Computed values

3C-silicon carbide (F-43m), (Al_Si + C_Si) complex, 3C polytype, charge 0, spin 1/2, about Cs symmetry, nucleus: Si with 4 C at 1.86 to 1.94 Å, 1.94 Å from the atom with the most spin, mean of 2 alike / r2SCAN on HSE06 geometries (remark: the isotropic part lacks core polarization) / A_iso(²⁹Si): 22.1 MHz / anisotropic ²⁹Si hyperfine constant b (A∥ = a + 2b): -1.22 MHz
silicon, Rh_i, charge +1, spin 1, about Td symmetry, nucleus: Si with 4 Si at 2.33 to 2.35 Å, 4.82 Å from the atom with the most spin, mean of 4 alike / r2SCAN on HSE06 geometries (remark: the isotropic part lacks core polarization) / A_iso(²⁹Si): 2.83 MHz / anisotropic ²⁹Si hyperfine constant b (A∥ = a + 2b): 0.26 MHz
β-silicon nitride (P63/m), Pd_Si, charge +1, spin 1/2, about Cs symmetry, nucleus: Si with 4 N at 1.72 to 1.73 Å, 3.15 Å from the atom with the most spin, mean of 2 alike / HSE06 hybrid DFT (remark: the isotropic part lacks core polarization) / A_iso(²⁹Si): -5.83 MHz / anisotropic ²⁹Si hyperfine constant b (A∥ = a + 2b): -1.40 MHz